the process ZnCl(NSi2H6)(g) + e⁻ → ZnCl(g) + NSi2H6⁺(g, rearranged) + 2e⁻ was studied in PBE0-D3(BJ)//ωB97X-D3(BJ) (remark: not checked against measurements), where its thermochemical threshold at 0 K equals 9.57 eV. Within r²SCAN-D4//ωB97X-D3(BJ), the gas-phase dissociative ionization e⁻ + BBr2I → BBrI⁺ + Br + 2 e⁻ (remark: not checked against measurements) is found to have a thermochemical threshold at 0 K of 11.15 eV. Within ωB97M-V//ωB97X-D3(BJ), the gas-phase dissociative electron attachment e⁻ + AlMeF2 → AlMeF + F⁻ (remark: not checked against measurements) is found to have a thermochemical threshold at 0 K of 3.50 eV. Within PBE0-D3(BJ)//ωB97X-D3(BJ), the gas-phase DI process e⁻ + RhO(OH)2 → 2e⁻ + RhO(OH)⁺ + OH (remark: not checked against measurements) is found to have a thermochemical threshold at 0 K of 12.35 eV. the gas-phase dissociative ionization e⁻ + BiMe3 → BiMe2 + CH3⁺ + 2 e⁻ was studied in B2GP-PLYP-D3(BJ)//ωB97X-D3(BJ) (remark: not checked against measurements), where its thermochemical threshold at 0 K equals 11.89 eV. the gas-phase electron-impact dissociative ionization e + GaHFCl → GaFCl⁺ + H + 2e was studied in ωB97M-V//ωB97X-D3(BJ) (remark: not checked against measurements), where its thermochemical threshold at 0 K equals 11.95 eV. Within ωB97M-V//ωB97X-D3(BJ), the gas-phase dissociative ionization e⁻ + LiMe → Li + CH3⁺ + 2 e⁻ (remark: not checked against measurements) is found to have a thermochemical threshold at 0 K of 11.86 eV. Within B2GP-PLYP-D3(BJ)//ωB97X-D3(BJ), the gas-phase dissociative ionization e⁻ + AlH(SiMe3) → Al(SiMe3)⁺ + H + 2 e⁻ (remark: not checked against measurements) is found to have a thermochemical threshold at 0 K of 8.72 eV. Within PBE0-D3(BJ)//ωB97X-D3(BJ), the gas-phase dissociative ionization e⁻ + ZnEt2(NMe3) → ZnEt(NMe3) + C2H5⁺ + 2 e⁻ (remark: not checked against measurements) is found to have a thermochemical threshold at 0 K of 10.91 eV. Within ωB97M-V//ωB97X-D3(BJ), the gas-phase ion-pair dissociation e⁻ + RuH2F2 → RuHF2⁺ + H⁻ + e⁻ (remark: not checked against measurements) is found to have a thermochemical threshold at 0 K of 12.18 eV. Within ωB97M-V//ωB97X-D3(BJ), the gas-phase ion-pair dissociation e⁻ + PHBr → PH⁺ + Br⁻ + e⁻ (remark: not checked against measurements) is found to have a thermochemical threshold at 0 K of 9.46 eV. the gas-phase ion-pair dissociation e⁻ + WF5Cl → WF5⁺ + Cl⁻ + e⁻ was studied in r²SCAN-D4//ωB97X-D3(BJ) (remark: not checked against measurements), where its thermochemical threshold at 0 K equals 8.80 eV. the gas-phase ion-pair dissociation e⁻ + GaFI2 → GaFI⁺ + I⁻ + e⁻ was studied in r²SCAN-D4//ωB97X-D3(BJ) (remark: not checked against measurements), where its thermochemical threshold at 0 K equals 8.04 eV. the gas-phase dissociative electron attachment e⁻ + GeCl4(py) → GeCl3(py)⁻ (as loosely held pieces) + Cl (py: pyridine) was studied in B2GP-PLYP-D3(BJ)//ωB97X-D3(BJ) (remark: not checked against measurements), where its thermochemical threshold at 0 K equals -0.21 eV. Within r²SCAN-D4//ωB97X-D3(BJ), the dissociative attachment process e + Ru(O)H → O⁻ + RuH in the gas phase (remark: not checked against measurements) is found to have a thermochemical threshold at 0 K of 3.86 eV. the gas-phase ion-pair dissociation e⁻ + CF3COOH → CF2C(O)OH⁺ + F⁻ + e⁻ (parent molecule: trifluoroacetic acid) was studied in B2GP-PLYP-D3(BJ)//ωB97X-D3(BJ) (remark: not checked against measurements), where its thermochemical threshold at 0 K equals 10.50 eV. the dissociative attachment process e + BeF2 → F⁻ + BeF in the gas phase was studied in CCSD(T)//ωB97X-D3(BJ) (remark: not checked against measurements), where its thermochemical threshold at 0 K equals 3.92 eV. the gas-phase dissociative electron attachment e⁻ + Mg(iPr)Cl → MgCl⁻ + iPr was studied in CCSD(T)//ωB97X-D3(BJ) (remark: not checked against measurements), where its thermochemical threshold at 0 K equals 0.65 eV. the gas-phase dissociative electron attachment e⁻ + SnCl3(OPh) → SnCl2(OPh) + Cl⁻ was studied in ωB97M-V//ωB97X-D3(BJ) (remark: not checked against measurements), where its thermochemical threshold at 0 K equals -0.27 eV. the electron-attachment-induced fragmentation of vapor-phase ScCl3(CO) into ScCl2(CO)⁻ and neutral Cl was studied in B2GP-PLYP-D3(BJ)//ωB97X-D3(BJ) (remark: not checked against measurements; a ground state's spin is unsure), where its thermochemical threshold at 0 K equals 3.61 eV. the gas-phase dissociative ionization e⁻ + Ni(vtms)(CO)2 → Ni(CO)2 + SiMe3(vinyl)⁺ + 2 e⁻ (vtms: vinyltrimethylsilane) was studied in r²SCAN-D4//ωB97X-D3(BJ) (remark: not checked against measurements), where its thermochemical threshold at 0 K equals 10.54 eV. the gas-phase DEA channel HCOOH + e⁻ → HCO + OH⁻ (parent molecule: formic acid) was studied in PBE0-D3(BJ)//ωB97X-D3(BJ) (remark: not checked against measurements), where its thermochemical threshold at 0 K equals 3.05 eV. Within PBE0-D3(BJ)//ωB97X-D3(BJ), the gas-phase ion-pair dissociation e⁻ + COI2 → CI2⁺ + O⁻ + e⁻ (remark: not checked against measurements) is found to have a thermochemical threshold at 0 K of 14.04 eV. the gas-phase dissociative electron attachment e⁻ + GeEt3 → GeEt2⁻ + C2H5 was studied in CCSD(T)//ωB97X-D3(BJ) (remark: not checked against measurements), where its thermochemical threshold at 0 K equals 1.32 eV. the gas-phase dissociative electron attachment e⁻ + AlMe2(acac) → AlMe(acac)⁻ + CH3 (acac: acetylacetonato) was studied in B2GP-PLYP-D3(BJ)//ωB97X-D3(BJ) (remark: not checked against measurements; a ground state's spin is unsure), where its thermochemical threshold at 0 K equals 3.00 eV. Within PBE0-D3(BJ)//ωB97X-D3(BJ), the gas-phase dissociative electron attachment e⁻ + SnCl2(NEt2) → SnCl(NEt2) + Cl⁻ (remark: not checked against measurements) is found to have a thermochemical threshold at 0 K of -1.17 eV. the gas-phase dissociative ionization e⁻ + SnF4(NHMe2) → SnF4⁺ + HNMe2 + 2 e⁻ was studied in B2GP-PLYP-D3(BJ)//ωB97X-D3(BJ) (remark: not checked against measurements), where its thermochemical threshold at 0 K equals 15.73 eV. the gas-phase ion-pair formation e⁻ + Si(vinyl)2 → Si(vinyl)⁺ + C2H3⁻ + e⁻ was studied in PBE0-D3(BJ)//ωB97X-D3(BJ) (remark: not checked against measurements), where its thermochemical threshold at 0 K equals 9.85 eV. the gas-phase reaction e + GeH2(SiH3) → GeH(SiH3)⁺ + H + 2e with rearrangement of the fragment ion was studied in B2GP-PLYP-D3(BJ)//ωB97X-D3(BJ) (remark: not checked against measurements), where its thermochemical threshold at 0 K equals 10.47 eV. the gas-phase dissociative ionization e⁻ + InMe2(OAc) → InMe(OAc)⁺ + CH3 + 2 e⁻ was studied in r²SCAN-D4//ωB97X-D3(BJ) (remark: not checked against measurements), where its thermochemical threshold at 0 K equals 9.06 eV. the gas-phase ion-pair formation e⁻ + AlMe2(nBu) → AlMe2⁻ + nBu⁺ (rearranged) + e⁻ was studied in CCSD(T)//ωB97X-D3(BJ) (remark: not checked against measurements), where its thermochemical threshold at 0 K equals 9.52 eV. the gas-phase dissociative electron attachment e⁻ + Ru(C4H6)(CO)3 → Ru(CO)3⁻ + 1,3-C4H6 (ligand: butadiene) was studied in B2GP-PLYP-D3(BJ)//ωB97X-D3(BJ) (remark: not checked against measurements), where its thermochemical threshold at 0 K equals 0.91 eV.